compound; space group; case; functional; remark; work function [eV]
Fe₄Pt₃Ni; #123; (110)-oriented surface, 7.5 Å film; SOGGA; -; 4.9
TiNiAl2; P4/mmm; (110) surface, 6.0 Å film; DFT (LDA); -; 4.5
CuCo2As2O8; P-1; (001) surface, 6.2 Å film; DFT-PBEsol; -; 6.1
Ti2Co2Cu; P4/mbm; (101) surface, 10.5 Å film; DFT-r2SCAN; -; 3.7
LaNiRuGe₂; #119; (100)-oriented surface, 10.2 Å film; optB88-vdW; -; 3.5
FeCo₆Ni₅; #71; (001)-oriented surface, 5.2 Å film; DFT-PBEsol; -; 4.8
SrMg₄; #87; (100)-oriented surface, 10.8 Å film; HISS; doubtful: the cells may differ in a second way, such as a distortion that only some of them made, so their differences needn't come from the stated change; 2.8
Nb₇Ru; #139; (100)-oriented surface, 11.4 Å film; DFT-HSE06; -; 4.5
LaRhNiAl₂; #129; (100)-oriented surface, 4.3 Å film; DFT-PBEsol; -; 2.8
Cr₈Rh; #139; (101)-oriented surface, 5.4 Å film; DFT-r2SCAN; -; 4.2
Sc₃PdGe₃; #12; (100)-oriented surface, 9.5 Å film; DFT-HSE06; -; 3.8
Zr₂Ir₆B; #225; (111)-oriented surface, 13.9 Å film; DFT-HSE06; -; 5.3
Ta₄Rh₅; -; (100)-oriented film, about 8 Å thick ({110} on the underlying cubic axes); DFT (LDA); -; 4.6
Pd₂Zn₃Al₂; #12; (001)-oriented surface, 12.6 Å film; DFT-r2SCAN; -; 4.4
Be4B; P4/nmm; (100) surface, 6.7 Å film; HISS; -; 4.7
Hf₂TaSe₆; -; neutral Hf-on-Ta antisite (HfTa) in a sheet, 36-atom cell; vdW-DF2; -; 5.2
Ta₅Cu; #12; (110)-oriented surface, 12.8 Å film; DFT-r2SCAN; -; 3.8
Mg2HfGa5; I4/mmm; (100) surface, 10.0 Å film; HISS; -; 4.0
Zr₂AuAg; #139; (100)-oriented surface, 10.6 Å film; DFT-HSE06; -; 3.7
P; -; substitutional Te (TeP) in a sheet, 1 in 48; DFT-r2SCAN; doubtful; 4.4
ordered Hf₀.₇₅Ti₀.₂₅As; #156; (112̄0)-oriented surface, 9.3 Å film; DFT-HSE06; -; 4.0
Ta₅Fe; #123; (101)-oriented surface, 12.1 Å film; mBEEF; -; 3.7
MnFe₂Ni₂; #166; (0001)-oriented surface, 12.0 Å film; HISS; doubtful: the cells may be in different spin or electronic states, so their differences needn't come from the stated change; 4.2
Sr₂Pt₃Zn₆; #189; (101̄0)-oriented surface, 20.0 Å film; SG4; -; 3.2